| Compound | System | Method | Remark | Result |
|---|---|---|---|---|
| orthorhombic BaPd (010) deposited on tetragonal magnesium fluoride (100) | - | r²SCAN+rVV10 | - | shortest distance across 2.65 Å; interface dipole -0.79 eV |
| amorphous Si0.9Al0.1O1.19N0.51 on GaN | - | dielectric-dependent PBE0 | a learned potential made the glass | calculated insulator gap 7.108 eV |
| amorphous Y0.9Ta0.1O1.6 on monolayer MoSe2 | - | r²SCAN with hybrid band edges | a learned potential made the glass; this method failed its lab check | electron barrier 2.909 eV; hole barrier 1.024 eV |
| R-3m CuAlO2(01-12) on I41/amd Mg2NF(001) | - | r²SCAN+rVV10 | - | work of separation 1.51 J/m²; shortest distance across 1.95 Å; interface dipole 1.09 eV |
| TaPt₂ contact on CdZnTe₂ (001) | - | r2SCAN meta-GGA | - | interface energy 1.24 J/m² |
| P63mc ZnO(11-20) on Pnma LaYO3(110) | - | r²SCAN+rVV10 with HSE06 band edges | - | valence offset (film less substrate) -0.06 eV; conduction offset (film less substrate) -3.90 eV |
| beryllium substituting for gallium at the Pd(001)/GaN(0001) interface | impurity sheet density 1.42×10¹⁴ cm⁻² | HSE06 hybrid DFT | the cell has a built-in field; a lone dopant may differ; an idealized interface; the same calculation in r2SCAN failed its lab check on Si and Ge | electron barrier 1.77 eV; hole barrier 1.42 eV |
| amorphous Be0.5Ta0.5O1.5N0.17 on GaN | - | r²SCAN with hybrid band edges | a learned potential made the glass; this method failed a lab check: barrier for electrons | electron barrier 1.39 eV |
| cubic TiW (110) [bcc (110)] deposited on hexagonal zirconium diboride (101̄1) | - | r²SCAN+rVV10 | - | work of separation 4.55 J/m²; shortest distance across 2.28 Å; contact potential 0.52 eV |
| orthorhombic antimony selenide (100) on a cubic titanium cobalt antimonide (110) substrate | - | r²SCAN+rVV10 with HSE06 band edges | - | valence offset (film less substrate) -0.34 eV; conduction offset (film less substrate) -0.40 eV |
| cubic MgAu (110)/cubic cobalt(II,III) oxide (110) Schottky contact | - | r²SCAN+rVV10 with HSE06 band edges | this method failed a lab check: a barrier's change between two metals on one substrate | electron barrier 1.36 eV; hole barrier 1.84 eV |
| tetragonal niobium arsenide (101) deposited on cubic SnF₃ (110) | - | r²SCAN+rVV10 | this method failed a lab check: work of separation | work of separation 1.54 J/m² |
| Nd₀.₇Ca₀.₃O₁.₃₅/gallium nitride | - | r²SCAN with hybrid band edges | a learned potential made the glass; 4f levels left out | hole barrier 0.033 eV |
| chromium (110)/calcium molybdate (001) | - | r²SCAN+rVV10 with HSE06 band edges | - | electron barrier 0.58 eV |
| epitaxial strontium zirconate/germanium (001), with 0 added O atoms | - | r²SCAN with HSE06 band edges | this method failed its lab check | hole barrier 3.22 eV; photoemission threshold 2.17 eV |
| Ga in place of Ge at the interface of NiGe(001) on Ge(001) | 1.03×10¹⁴ per cm² | r2SCAN meta-GGA | the Fermi level reaches a band edge; an idealized interface; this method failed its lab check | shift of the electron barrier (doped less clean) -0.01 eV |
| titanium disilicide (021) [Cmcm]/rhombohedral lanthanum aluminate (112̄0) Schottky contact | - | r²SCAN+rVV10 with HSE06 band edges | this method failed a lab check: a barrier's change between two metals on one substrate | electron barrier 1.13 eV; hole barrier 4.11 eV |
| TaNi2 on β-Ga2O3(100) | - | r²SCAN with HSE06 band edges | this method failed its lab check | electron barrier 0.36 eV; hole barrier 3.82 eV |
| silica (001) [I4̄2d] deposited on NaCl-type lutetium nitride (100) | - | r²SCAN+rVV10 | - | work of separation 3.07 J/m²; shortest distance across 1.78 Å; interface dipole 4.36 eV |
| C2/c Ta2O5(100) on P63mc MoN(11-20) | - | r²SCAN+rVV10 | an idealized interface; this method failed its lab check | inverse interface capacitance with frozen ions -0.3 m²/F; added equivalent oxide thickness with frozen ions -0.1 Å |
| Fm-3m Au(100) on I4mm Pb2ZrTiO6(110) [perovskite (100)] | - | r²SCAN+rVV10 | - | shortest distance across 2.45 Å; interface dipole 1.42 eV |
| cubic indium arsenide (110) on a cubic pyrochlore calcium pyrotantalate (110) substrate | - | r²SCAN+rVV10 with HSE06 band edges | - | valence offset (film less substrate) 2.35 eV; conduction offset (film less substrate) -1.07 eV |
| ZrRh₃ contact on silicon (001) | - | r²SCAN with HSE06 band edges | this method failed its lab check | electron barrier 0.46 eV; hole barrier 0.66 eV |
| C2/m ZnV2O6(001) on P-4m2 Ga2AsP(100) [zincblende (110)] | - | r²SCAN+rVV10 | - | work of separation 0.54 J/m²; shortest distance across 1.95 Å; interface dipole 0.07 eV |